formula, system, method, remark, minimum energy thermochemically required for the reaction at 0 K [eV]
the gas-phase ion-pair formation e⁻ + AsHF → AsF⁺ + H⁻ + e⁻, -, ωB97M-V//ωB97X-D3(BJ), not checked against measurements, 11.25
gas-phase DEA reaction SnOBr2 + e⁻ → SnBr2 + O⁻, -, CCSD(T)//ωB97X-D3(BJ), not checked against measurements, 1.10
"dissociative attachment (e + VF → V + F⁻, gas phase)", -, CCSD(T)//ωB97X-D3(BJ), not checked against measurements; a ground state's spin is unsure, 2.22
gas-phase DI channel e⁻ + RuHF2 → 2e⁻ + RuHF⁺ + F, -, ωB97M-V//ωB97X-D3(BJ), not checked against measurements, 13.69
gas-phase ion-pair formation e⁻ + RhCp(CO)(PF3) → Rh(CO)(PF3)⁺ + Cp⁻ + e⁻, -, PBE0-D3(BJ)//ωB97X-D3(BJ), not checked against measurements, 9.66
the gas-phase ion-pair formation e⁻ + Zn(SMe)2 → Zn(SMe)⁺ + SMe⁻ + e⁻, -, CCSD(T)//ωB97X-D3(BJ), not checked against measurements, 9.34
the gas-phase dissociative electron attachment e⁻ + TeCl(NCO) → Te(NCO)⁻ + Cl, -, ωB97M-V//ωB97X-D3(BJ), not checked against measurements, 0.09
dissociative ionization of gas-phase CF3CH=CHF by electron impact to give H⁺ + CF3CHCF + 2e⁻, "parent molecule: (E)-1,3,3,3-tetrafluoropropene", CCSD(T)//ωB97X-D3(BJ), -, 18.46
ionizing collision of an electron with a free BH2(OH2) molecule producing BH(OH2) + H⁺ + 2e, -, CCSD(T)//ωB97X-D3(BJ), not checked against measurements; a structure keeps a stray imaginary mode; the neutral has a lower form, 17.32
gas-phase dissociative electron attachment e⁻ + InMe(SiMe3) → In(SiMe3)⁻ + CH3, -, CCSD(T)//ωB97X-D3(BJ), not checked against measurements, 0.73
gas-phase DEA reaction BF2I + e⁻ → BF2 + I⁻, -, r2SCAN-D4//ωB97X-D3(BJ), not checked against measurements, 0.43
gas-phase ion-pair formation e⁻ + Zr(OMe)3(SMe) → Zr(OMe)3⁺ + SMe⁻ + e⁻, -, ωB97M-V//ωB97X-D3(BJ), not checked against measurements, 7.70
gas-phase DEA pathway from WO(NH2)2 to the fragment anion NH2⁻ and its neutral counterpart WO(NH2), -, ωB97M-V//ωB97X-D3(BJ), not checked against measurements, 3.99
gas-phase dissociative ionization e⁻ + MoCp(OH)2 → Mo(OH)2⁺ + Cp + 2 e⁻, -, ωB97M-V//ωB97X-D3(BJ), not checked against measurements; a ground state's spin is unsure, 10.66
the gas-phase dissociative electron attachment e⁻ + Rh(MeCp)(cod) → Rh(cod) + MeCp⁻, "cod: 1,5-cyclooctadiene", B2GP-PLYP-D3(BJ)//ωB97X-D3(BJ), not checked against measurements, 2.65
gas-phase dissociative ionization e⁻ + CoMe2 → CoMe⁺ + CH3 + 2 e⁻, -, PBE0-D3(BJ)//ωB97X-D3(BJ), not checked against measurements, 9.58
gas-phase Mo(CO)2(PF3)⁺ production via e⁻ + Mo(CO)3(PF3) → Mo(CO)2(PF3)⁺ + CO + 2e⁻, -, PBE0-D3(BJ)//ωB97X-D3(BJ), not checked against measurements, 9.76
gas-phase GeCl(NH2)2⁺ production via e⁻ + GeCl(NH2)3 → GeCl(NH2)2⁺ + NH2 + 2e⁻, -, PBE0-D3(BJ)//ωB97X-D3(BJ), not checked against measurements, 10.43
gas-phase dissociative electron attachment e⁻ + SiPhF2 → SiF2 + Ph⁻, -, PBE0-D3(BJ)//ωB97X-D3(BJ), not checked against measurements, 1.40
gas-phase dissociative electron attachment e⁻ + (CH2SiH2)2 → C2H7Si2 (SMILES [CH]1[SiH2]C[SiH2]1) + H⁻, "parent molecule: 1,3-disilacyclobutane", CCSD(T)//ωB97X-D3(BJ), not checked against measurements, 3.46
gas-phase ion-pair formation e⁻ + Si2H5(NiPr2) → SiH3SiH2NCH(CH3)2⁺ (rearranged) + iPr⁻ + e⁻, parent molecule: (diisopropylamino)disilane, CCSD(T)//ωB97X-D3(BJ), not checked against measurements, 8.36
gas-phase DEA reaction HCOCl + e⁻ → CHCl + O⁻, -, ωB97M-V//ωB97X-D3(BJ), not checked against measurements; a ground state's spin is unsure, 6.26
the gas-phase dissociative ionization e⁻ + Ga(NH2) → Ga + NH2⁺ + 2 e⁻, -, CCSD(T)//ωB97X-D3(BJ), not checked against measurements, 14.82
ionizing collision of an electron with a free GeS molecule yielding Ge + S⁺ + 2e, -, PBE0-D3(BJ)//ωB97X-D3(BJ), not checked against measurements; an atom's spin-orbit lowering may be too small, 15.96
gas-phase ion-pair formation e⁻ + AlMe2(OH2) → AlMe2⁻ + H2O⁺ + e⁻, -, PBE0-D3(BJ)//ωB97X-D3(BJ), not checked against measurements, 12.14
"electron-induced cleavage of a free Fe(CO)3(PH3) molecule into neutral Fe(CO)2(PH3), the CO⁺ fragment ion and 2 outgoing electrons", -, r2SCAN-D4//ωB97X-D3(BJ), not checked against measurements; the double hybrid and the other functionals disagree; a ground state's spin is unsure, 15.63
gas-phase dissociative ionization e⁻ + Zr(SMe)4 → Zr(SMe)3 + SMe⁺ + 2 e⁻, -, PBE0-D3(BJ)//ωB97X-D3(BJ), not checked against measurements, 12.74
gas-phase dissociative electron attachment e⁻ + In(O)Me → InO + CH3⁻, -, B2GP-PLYP-D3(BJ)//ωB97X-D3(BJ), not checked against measurements, 2.38
gas-phase DEA pathway from TiCl3(NCO) to the fragment anion NCO⁻ and its neutral counterpart TiCl3, -, PBE0-D3(BJ)//ωB97X-D3(BJ), not checked against measurements, 0.56
ionizing collision of an electron with a free MoS molecule yielding Mo + S⁺ + 2e, -, B2GP-PLYP-D3(BJ)//ωB97X-D3(BJ), not checked against measurements, 14.03
gas-phase dissociative electron attachment e⁻ + MoCpMe(CO)3 → MoCp(CO)3 + CH3⁻, -, r2SCAN-D4//ωB97X-D3(BJ), not checked against measurements, 1.86
gas-phase DI channel e⁻ + MoCl(CO)3 → 2e⁻ + Mo(CO)3⁺ + Cl, -, PBE0-D3(BJ)//ωB97X-D3(BJ), not checked against measurements, 11.68